Calculated properties

Task: estimate the LMBJ result for Ag2CdSnTe3Se (Cm).
Answer: hole effective mass (harmonic mean over directions) 0.241 m0